DFT results

[DFT (r2SCAN)] 2H-WSe2 (space group P63/mmc), Mo on W's site next to a vacancy of Se, 2H polytype, at the measured lattice, charge 0 (remark: such values missed their lab check, which had only other elements): initial-state W 4f core-level shift (CLS) in binding energy vs. pristine bulk, mean over 2 atoms 2.5 Å from the defect centre = 0.05 eV, initial-state Se 3d core-level shift (CLS) in binding energy vs. pristine bulk, mean over 2 atoms 2.6 Å from the defect centre = -0.02 eV, initial-state Se 3d core-level shift ΔEB with respect to the perfect crystal for the atom at 2.8 Å from the defect centre = -0.11 eV, initial-state Se 3d core-level shift (CLS) in binding energy vs. pristine bulk, mean over 2 atoms 3.4 Å from the defect centre = 0.01 eV, initial-state W 4f core-level shift (CLS) in binding energy vs. pristine bulk, mean over 2 atoms 3.5 Å from the defect centre = 0.04 eV, initial-state Se 3d core-level shift (CLS) in binding energy vs. pristine bulk, mean over 2 atoms 3.5 Å from the defect centre = 0.08 eV